Y3Sc4InN8 (P-4m2), neutral N vacancy (site 4 of 4), 32-atom cell, from the pure elements by vdW-DF-C09 (remark: doubtful: it includes the strain energy of another functional's geometry) → formation energy 3.4 eV
In5AlP6 (Pmm2), neutral Al-on-In antisite (site 3 of 3), 24-atom cell, from the pure elements by HSE06 (remark: doubtful: it includes the strain energy of another functional's geometry) → formation energy -0.7 eV